Calculations on HfSe3 in Cmcm (+1% equibiaxial strain in (010)) with HSE06+D3 yield a longest distance from Hf to its first shell of neighbours of 2.875 Å and a strain normal to the (010) plane of -0.455 %.

With MACE-MPA-0 (machine-learned potential), we obtain for Ni2CoSi in F-43m a volume of 10.7 Å³ per atom.

With LDA (VWN), we obtain for Bi2GdO4Cl in P4/mmm (-2% equibiaxial strain in (001)) a largest spin moment on one atom of 6.895 μB.

With WC, we obtain for MnCs2F2Cl4 in I4/mmm a mean electron mass of 1.26 electron masses.

Calculations on Au7Ni2In2 in C2/m with r²SCAN yield a volume of 18.2 Å³ per atom.

Calculations on LiNi5P in P4/mmm (ε_[110] = +1.5%, uniaxial) with PET-OMat-S (machine-learned potential) yield an energy relative to the unstrained cell of 1.332 meV/atom and a uniaxial stress, positive in tension of 2.455 GPa.

Calculations on Al4Co3Ru in P4/mmm with SCAN (remark: doubtful: it includes the strain energy of another functional's geometry) yield an energy of formation of -0.71 eV per atom.

With PBEsol, we obtain for Ni5S in C2/m a density of states within about 0.2 eV of the Fermi level of 1.187 states/eV per atom, a shear modulus (Hill average) of 68.81 GPa, a Young's modulus (Hill average) of 185.9 GPa, a Poisson's ratio (Hill average) of 0.351, a longitudinal speed of sound in a polycrystal of 5.917 km/s and a transverse speed of sound in a polycrystal of 2.835 km/s.

With r²SCAN, we obtain for CdZn3SSe3 in Cm an energy of formation of -0.84 eV per atom.

Calculations on VRhCoPt in Pmmm with MACE-MPA-0 (machine-learned potential) yield an energy of formation of -0.37 eV per atom.

With LDA, we obtain for SnCaO3 in P4/mbm (lattice fixed to that of CaZrO3) a computed band gap of 2.09 eV. Experimentally, unstrained SnCaO3 (orthorhombic perovskite, Pnma) has a band gap of 4.4 eV.

Calculations on Sc6O in P-31m (-3.6% biaxial strain in the (0001) plane) with PBEsol yield a density of states within about 0.2 eV of the Fermi level of 1.511 states/eV per atom, an energy relative to the unstrained cell of 28.38 meV/atom and a mean in-plane stress, positive in tension of -6.393 GPa.